DFT results

amorphous SiO2 with 4.1 OH per nm², Sn atom (in C8H25N4Sn; bonded to 4 N, and to O of the surface) of reacted Sn(NMe2)4 (turned into C8H25N4Sn (with H from the slab, on O)), coverage 0.69 per nm² / PBEsol ΔSCF on r2SCAN+rVV10 geometries (remark: not checked against measurements; one small patch, and a learned potential made the glass; the surface is metastable, as it has a lower form; other products may be lower) / core-level Sn 3d5/2 binding-energy shift (relative to Sn bonded to 4 N in gaseous Sn(NMe2)4): 0.52 eV